DFT results

Formula	System	Method	Remark	log10 of the site-normalized net reaction rate in s⁻¹ at 150 °C, with competing channels neglected	log10 of the site-normalized net reaction rate in s⁻¹ at 250 °C, with competing channels neglected	log10 of the site-normalized net reaction rate in s⁻¹ at 350 °C, with competing channels neglected
a-SiO2 slab with 4.1 surface OH per nm²	reaction O-H* + Ru(dmpd)2 → O-Ru(dmpd)* + Hdmpd (Ru(dmpd)2 = bis(2,4-dimethylpentadienyl)ruthenium) at a full inhibitor layer of acetic acid (bound by AcOH + OH* → C2H3O2* + H2O; 3.4 per nm²), 1.45 nm² supercell, gas pressure 10 Pa	transition-state theory on ωB97M-V//r2SCAN+rVV10	not checked against measurements; from a constrained structure, not a true saddle; one patch of a glass that a learned potential made; the slab has a lower form; with estimated vibrations	-9.4	-7.9	-6.9